Calculated properties

With r2SCAN, we obtain for the (701) facet of O6Sn5 in C2/c an E_surf of 0.5 J/m2. With r2SCAN, we obtain for the (111) facet of LaLi3N2 in Ia-3 an E_surf of 0.8 J/m2. With r2SCAN, we obtain for the (101) facet of AlCoGa in Pnma (spin polarization neglected) an E_surf of 1.4 J/m2. With r2SCAN, we obtain for the (010) facet of CaCoSi2 in Pbcm (spin polarization neglected) an E_surf of 1.1 J/m2. Calculations on the (013) surface of Ru2Si in Pnma with r2SCAN yield an E_surf of 2.3 J/m2. Calculations on the (10-1) facet of Ag2BiCl2F3 in P-1 with r2SCAN (remark: perhaps lowered by a distortion) yield an E_surf of 0.2 J/m2. Calculations on the (10-10) facet of LaN3Zn3 in P63/mmc with r2SCAN yield an E_surf of 0.9 J/m2. Calculations on the (11-20) facet of Al4Cr10O21 in R3 with r2SCAN (remark: may be polar) yield an E_surf of 2.4 J/m2. Calculations on the (10-13) facet of C2N2Ta2Zr3 in P-3m1 with r2SCAN yield an E_surf of 1.9 J/m2. Calculations on the (10-12) facet of Cu2S7Th3 in P63 with r2SCAN yield an E_surf of 0.7 J/m2. With r2SCAN+rVV10, we obtain for the (100) facet of AlIn7P8 in F-43m an E_surf of 1.1 J/m2. With r2SCAN, we obtain for the (311) surface of Au2TiAl in Fm-3m an E_surf of 1.4 J/m2. With PBEsol, we obtain for the (101) facet of AlGePt2 in P21/c an E_surf of 1.5 J/m2. With r2SCAN, we obtain for the (111) surface of Pt4CuAl in Cmmm an E_surf of 1.9 J/m2. Calculations on the (310) facet of Pd5Ti2 in C2/c with r2SCAN yield an E_surf of 1.8 J/m2. Calculations on the (0001) facet of B2Ir9La4 in P-3m1 with r2SCAN+rVV10 yield an E_surf of 2.1 J/m2. Calculations on the (101) surface of LiAlTe2 in I-42d with r2SCAN+rVV10 yield an E_surf of 0.5 J/m2. With r2SCAN+rVV10, we obtain for the (102) surface of CuI in Pnma an E_surf of 0.2 J/m2. With r2SCAN, we obtain for the (110) surface of Sr29Ac2O32 in C2/m (remark: may be polar) an E_surf of 0.8 J/m2. Calculations on the (10-11) facet of Cu2LuNi3 in R3m (spin polarization neglected) with r2SCAN yield an E_surf of 1.9 J/m2. With r2SCAN, we obtain for the (010) surface of TiB in Cmcm an E_surf of 2.1 J/m2. With r2SCAN+rVV10, we obtain for the (210) facet of O4RbRe in Pnma an E_surf of 0.2 J/m2. Calculations on the (01-12) facet of Ca4Li4S5Si2 in P-3m1 with r2SCAN (remark: may be polar) yield an E_surf of 0.7 J/m2. Calculations on the (101) facet of T′-phase CuO4Pr2 with r2SCAN+U+rVV10 yield an E_surf of 1.3 J/m2.